DFT-HSE06 gives Zn2Ba2OSe2F2 (I4/mmm, #139) a calculated band gap of 2.85 eV.
DFT-PBEsol predicts that BAl3N3P (Amm2, #38) has a calculated band gap of 0.66 eV.
DFT-HSE06 gives ZrHf2Sc9 (Immm, #71) (under uniaxial strain of -2.25% in the [010] direction) a calculated band gap of 0.00 eV.
rMS-RPBEl gives InIr2Ti (P4/mmm, #123) (constrained to the ScIr2In lattice) a calculated band gap of 0.00 eV.
DFT-HSE06 gives AlGa4P4Sb (Imm2, #44) ((001) biaxial strain, ε = -3%) a calculated band gap of 0.94 eV.
DFT-r2SCAN gives Ti2LaSrO6 (I-42m, #121) a calculated band gap of 0.00 eV.
DFT-HSE06 predicts that SbInO3 (R3c, #161) (remark: doubtful: this method may have relaxed the cell to another structure than the given one) has a calculated band gap of 4.10 eV.
DFT-HSE06 gives SnHfO4 (I41/amd, #141) a calculated band gap of 4.33 eV.